DFT results

| Formula | System | Functional | Remark | Result |
|---|---|---|---|---|
| polar orthorhombic ZrO2 with Ce substituting for 6.25% of the cations | (001)-oriented film at +2% biaxial strain, single Zr30Ce2O64 special quasirandom structure | r²SCAN+rVV10 | - | mean net Bader charge of Ce 2.42 e; mean net Bader charge of Zr 2.69 e; mean net Bader charge of O -1.34 e |
| m-phase Hf0.25Zr0.75O2 (P21/c) with a cerium content of 3.12% of all cations | fully relaxed, single Zr24Hf7CeO64 SQS | r²SCAN+rVV10 | - | mean net Bader charge of Ce 2.41 e; mean net Bader charge of Zr 2.68 e; mean net Bader charge of Hf 2.72 e; mean net Bader charge of O -1.34 e |
| tetragonal (P42/nmc) HfO2 with Ce on 6.25% of the cation sites | clamped to the polar phase's (001) plane at -3% biaxial strain, in its own lowest orientation, one quasi-random Hf30Ce2O64 cell | r²SCAN+rVV10 | - | mean net Bader charge of Ce 2.41 e; mean net Bader charge of Hf 2.73 e; mean net Bader charge of O -1.36 e |
| Ce-doped antipolar orthorhombic Pbca Hf0.5Zr0.5O2 with 6.25% of the cation sites occupied by Ce | on a (111) polar-phase template at -1% epitaxial strain, in its own energetically favored orientation, one Hf15Zr15Ce2O64 quasirandom configuration | r²SCAN+rVV10 | - | mean net Bader charge of Ce 2.41 e; mean net Bader charge of Hf 2.73 e; mean net Bader charge of Zr 2.69 e; mean net Bader charge of O -1.34 e |
| polar orthorhombic Hf0.5Zr0.5O2 with Ce substituting for 3.12% of the cations | fully relaxed, single Zr16Hf15CeO64 SQS | r²SCAN+rVV10 | - | mean net Bader charge of Ce 2.41 e; mean net Bader charge of Hf 2.73 e; mean net Bader charge of Zr 2.69 e; mean net Bader charge of O -1.35 e |
| m-phase Hf0.5Zr0.5O2 (P21/c) with a cerium content of 9.38% of all cations | fully relaxed, single Zr15Hf14Ce3O64 SQS | r²SCAN+rVV10 | - | mean net Bader charge of Ce 2.41 e; mean net Bader charge of Hf 2.72 e; mean net Bader charge of Zr 2.68 e; mean net Bader charge of O -1.34 e |
| tetragonal (P42/nmc) ZrO2 with Ce on 12.5% of the cation sites | clamped to the polar phase's (111) plane at +2% biaxial strain, in its own lowest orientation, one quasi-random Zr28Ce4O64 cell | r²SCAN+rVV10 | the tetragonal cell is distorted, and is tetragonal only on average | mean net Bader charge of Ce 2.42 e; mean net Bader charge of Zr 2.69 e; mean net Bader charge of O -1.33 e |
| non-polar orthorhombic (Pbcn) HfO2 with Ce on 12.5% of the cation sites, with the dopants filling adjacent cation planes in turn, normal to the polar phase's a axis | Hf28Ce4O64 cell at its equilibrium lattice parameters | r²SCAN+rVV10 | - | mean net Bader charge of Ce 2.42 e; mean net Bader charge of Hf 2.74 e; mean net Bader charge of O -1.35 e |
| tetragonal HfO2:Ce (P42/nmc, Ce at 3.12% of cations) | fully relaxed, single Hf31CeO64 SQS | r²SCAN+rVV10 | - | mean net Bader charge of Ce 2.42 e; mean net Bader charge of Hf 2.74 e; mean net Bader charge of O -1.36 e |
| cerium-doped HfO2, orthorhombic, space group Pbcn (No. 60), 6.25% cation-site doping | fully relaxed, single Hf30Ce2O64 SQS | r²SCAN+rVV10 | - | mean net Bader charge of Ce 2.44 e; mean net Bader charge of Hf 2.74 e; mean net Bader charge of O -1.36 e |
| tetragonal (P42/nmc) Hf0.5Zr0.5O2 with Ce on 12.5% of the cation sites | stress-free, one quasi-random Hf14Zr14Ce4O64 cell | r²SCAN+rVV10 | - | mean net Bader charge of Ce 2.41 e; mean net Bader charge of Hf 2.74 e; mean net Bader charge of Zr 2.70 e; mean net Bader charge of O -1.34 e |
| polar orthorhombic (Pca21) ZrO2 with Ce on 25% of the cation sites | stress-free, one quasi-random Zr24Ce8O64 cell | r²SCAN+rVV10 | the polar phase is strongly distorted | mean net Bader charge of Ce 2.41 e; mean net Bader charge of Zr 2.69 e; mean net Bader charge of O -1.31 e |
| antipolar orthorhombic (Pbca) ZrO2 with Ce on 12.5% of the cation sites | stress-free, one quasi-random Zr28Ce4O64 cell | r²SCAN+rVV10 | - | mean net Bader charge of Ce 2.41 e; mean net Bader charge of Zr 2.69 e; mean net Bader charge of O -1.33 e |